First-principles data

- tetragonal MgGaAlS₄ in I-4: r2SCAN isochoric specific heat at 298 K 0.604 J/(g K)
- monoclinic cesium peroxodisulfate in P2₁/c: r2SCAN isochoric specific heat at 298 K 0.450 J/(g K)
- tetragonal silver sulphate in I-42m: r2SCAN isochoric specific heat at 298 K 0.406 J/(g K)
- cubic BaCaAuBi in F-43m: r2SCAN+rVV10 isochoric specific heat at 298 K 0.169 J/(g K)
- CdZnGe2P4 in I-4: r2SCAN isochoric specific heat at 298 K 0.394 J/(g K)
- monoclinic potassium lead chloride in P2₁/c: r2SCAN+rVV10 isochoric specific heat at 298 K 0.307 J/(g K)
- tetragonal AgAlGeO₄ in I-4: r2SCAN isochoric specific heat at 298 K 0.466 J/(g K)
- orthorhombic Li₂FeBr₄ in Cmmm: r2SCAN+U isochoric specific heat at 298 K 0.429 J/(g K)
- rock-salt manganese(II) selenide: r2SCAN isochoric specific heat at 298 K 0.360 J/(g K)
- cubic Ag₃VSe₄ in P-43m: r2SCAN+rVV10 isochoric specific heat at 298 K 0.274 J/(g K)
- orthorhombic CaGeS₂ in Pmc2₁: r2SCAN isochoric specific heat at 298 K 0.523 J/(g K)
- oxide argyrodite Li₆O(PO₄)Br: r2SCAN isochoric specific heat at 298 K 0.989 J/(g K)
- AgB2S4O16 in P-1: r2SCAN isochoric specific heat at 298 K 0.650 J/(g K)
- monoclinic Na₂ZnPt₂O₆ in C2/m: r2SCAN isochoric specific heat at 298 K 0.355 J/(g K)
- monoclinic Y₂NiPdO₆ in P2₁/c: r2SCAN+U isochoric specific heat at 298 K 0.444 J/(g K)
- MnInCrO4 in Imma: r2SCAN+U isochoric specific heat at 298 K 0.471 J/(g K)
- Co3Se4O10Cl2 in C2/m: r2SCAN+U isochoric specific heat at 298 K 0.521 J/(g K)
- tetragonal CuZn₂AlSe₄ in I-42m: r2SCAN isochoric specific heat at 298 K 0.347 J/(g K)
- alpha-magnesium sesquicarbide: r2SCAN isochoric specific heat at 298 K 0.981 J/(g K)
- rhombohedral BaCa(SeO₄)₂ in R-3: r2SCAN isochoric specific heat at 298 K 0.483 J/(g K)
- monoclinic Ga₂Si₂O₇ in P2₁/c: r2SCAN isochoric specific heat at 298 K 0.582 J/(g K)
- MoTeSe in R3m: r2SCAN+rVV10 isochoric specific heat at 298 K 0.230 J/(g K)
- orthorhombic Sc(TeO₃)F in Pnna: r2SCAN isochoric specific heat at 298 K 0.492 J/(g K)
- trigonal barium zinc niobate in P-3m1: r2SCAN isochoric specific heat at 298 K 0.381 J/(g K)